DFT results

According to SCAN, In4N3BrCl2 (space group Cm, No. 8) (remark: doubtful: it includes the strain energy of another functional's geometry) has a ΔE_mix vs. Cm In4N3Cl3 and Cm In4N3Br3 of -1.477 meV per atom.